DFT results

According to r²SCAN, FeGeRh4Zn2 (space group #123) has a Fermi-level density of states of 0.17 per eV per atom.
At the r²SCAN level, AgCa6Ga2 (space group #136) shows a Fermi-level density of states of 0.33 per eV per atom.
At the r²SCAN level, Al8Eu3Gd (space group #160) shows a Fermi-level density of states of 0.59 per eV per atom.
According to r²SCAN, Cu5GeSn (space group #123) has a Fermi-level density of states of 0.28 per eV per atom.
According to r²SCAN, Ti3Rh4Zn (space group P4/mmm) has a Fermi-level density of states of 0.84 per eV per atom.
According to r²SCAN, Ba3Ga2 (space group #176) has a Fermi-level density of states of 0.61 per eV per atom.
According to r²SCAN, GeInN2V4 (space group #187) has a Fermi-level density of states of 0.47 per eV per atom.
At the r²SCAN level, YbPtAs (space group P63/mmc) shows a Fermi-level density of states of 1.39 per eV per atom.
At the r²SCAN level, Zr2TiAl3 (space group P63/mmc) shows a Fermi-level density of states of 0.80 per eV per atom.
At the r²SCAN level, Ba2Sc3Sn4 (space group #14) shows a Fermi-level density of states of 0.22 per eV per atom.
At the r²SCAN level, La3Si4 (space group #63) shows a Fermi-level density of states of 0.43 per eV per atom.
According to r²SCAN, MgNb4Rh5 (space group #123) has a Fermi-level density of states of 0.79 per eV per atom.